{"formula": "fluorinated m-HfO2(-111) at a coverage of 18.3 F atoms nm⁻²", "case": "surface Hf atom (bonded to 4 F and 4 O; 2.2 Å below the adsorbate-free surface's top heavy atom) beside intact adsorbed XeF2, at a coverage of 0.76/nm²", "xc": "r²SCAN+rVV10", "remark": "the surface is metastable, as it has a lower form; a bond of the surface opens", "shortest bond length Hf-F [Å]": 1.90, "longest bond length Hf-F [Å]": 2.24, "shortest bond length Hf-O [Å]": 2.09, "longest bond length Hf-O [Å]": 2.41}